Simulation summary

At the HSE12s level, Ge1 Ta1 (I4₁md, tetragonal) shows a volume of 17.7 Å³ per atom.
According to DFT-LDA, Au2 Hg1 Pt1 (Cmm2, orthorhombic) has a density of states within about 0.4 eV of the Fermi level of 0.337 states/eV per atom.